DFT results

crystal  symmetry  method  interband ε2 (3 eV)  interband ε2 (5 eV)
tetragonal Sc5IrCu4  P4/mmm  r2SCAN meta-GGA  8.3  10